Calculated properties

Formula  Space group  System  Functional  Remark  (1+/0) thermodynamic transition level above the valence band edge [eV]  Pressure coefficient of the (+1/0) transition level relative to the valence band maximum [meV/GPa]  d(EC − ET)/dp, +1/0 level [meV/GPa]
alpha-quartz SiO2  P3221  S on O's site next to Sn on Si's site, in its lowest form at each charge  r2SCAN  not checked against measurements  0.62  93  0